First-principles data

Compound	Symmetry	Case	Method	Result
La2CoNiSe6	R-3	+1.5% shear strain between [1-100] and [0001]	PBE	nearest-neighbor distance averaged over all atoms 2.573 Å; distance from nickel to the closest atom in its first coordination shell 2.491 Å; longest Ni–neighbour distance in the first coordination sphere 2.523 Å
LuAl3C3	P63/mmc	on the lattice of ScAl3C3	r²SCAN	nearest-neighbor distance averaged over all atoms 2.051 Å; average distance from the Lu site to its 6 nearest neighbors 2.460 Å
GeSi2O6	C222	on the lattice of SnSi2O6	LDA	nearest-neighbor distance averaged over all atoms 1.657 Å; average distance from the Ge site to its 4 nearest neighbors 1.762 Å
BaSrTi2O6	P4/mmm	+1% uniaxial strain along [001], other dimensions held	PBE	nearest-neighbor distance averaged over all atoms 2.154 Å; distance from barium to the closest atom in its first coordination shell 2.820 Å; longest Ba–neighbour distance in the first coordination sphere 2.883 Å